Calculated properties

ordered In0.25Ga0.5Sc0.25N (P-42m), under uniaxial strain of +1% in the [100] direction by GLLB-SC -> calculated minimum direct band gap 3.181 eV
CsI3Pb (P4/mbm), -3% isotropic strain within the (001) plane by B3LYP -> calculated minimum direct band gap 2.199 eV
P2PbSn (R3m), +3% isotropic strain within the (0001) plane by LDA (remark: doubtful: the gap is so narrow that the bands may be crossed or inverted) -> calculated minimum direct band gap 0.252 eV
Al3AsP2 (P3m1), under uniaxial strain of +1.5% in the [0001] direction by PBE0 -> calculated minimum direct band gap 3.995 eV
orthorhombic KNbO3, Amm2 symmetry before relaxation by PBEsol0 -> calculated minimum direct band gap 5.054 eV
HfZrSi2O8 (I-4m2), +1.6% biaxial strain in the (001) plane by optB88-vdW -> calculated minimum direct band gap 4.795 eV
ordered Sc0.4Ga0.4Al0.2N (C2/m) by mBJ -> calculated minimum direct band gap 2.428 eV
ordered Sc0.75Ga0.25N (R-3m), using the Sc3InN4 cell parameters by HSEsol -> calculated minimum direct band gap 2.704 eV